Task: estimate the hybrid DFT (HSE06) result for the Y<sub>Al</sub>–Zr<sub>Al</sub> center in AlN (charge 0, spin 1/2, about Cs symmetry, nucleus: Zr with 5 N at 2.05 to 2.72 Å, part of the defect and with the most spin).
Answer: Voronoi spin population of the atom 0.529 electrons, s-orbital spin population in the atom's PAW sphere 0.035 electrons, atomic p spin population ρ<sub>p</sub> (PAW sphere) -0.001 electrons and d contribution to the site's PAW-sphere spin magnetisation 0.364 electrons

Q: What does PBEsol on HSE06 geometries give for Zn on Si's site next to interstitial Na in diamond cubic Si in Fd-3m (charge 0, spin 1/2, about Cs symmetry, nucleus: Si with 3 Si at 2.33 to 2.41 Å, 1 Zn at 2.71 Å and 1 Na at 2.77 Å, with the most spin) (remark: probably depends on the cell's size)?
A: The Voronoi spin population of the atom is 0.191 electrons.

Q: What does PBEsol on HSE06 geometries give for the Sn<sub>Hf</sub>–Cu<sub>i</sub> center in monoclinic HfO<sub>2</sub> (charge +2, spin 1/2, about C1 symmetry, nucleus: Hf with 7 O at 2.05 to 2.21 Å, 2.96 Å from the atom with the most spin)?
A: The Voronoi spin population of the atom is -0.002 electrons.

Q: What does PBEsol on HSE06 geometries give for a vanadium-for-silicon substitution in zinc-blende SiGe (an ordered alloy, charge -1, spin 1, about Td symmetry, nucleus: Si with 4 Ge at 2.39 to 2.41 Å, 3.94 Å from the atom with the most spin, mean of 12 alike)?
A: The Voronoi spin population of the atom is 0.004 electrons.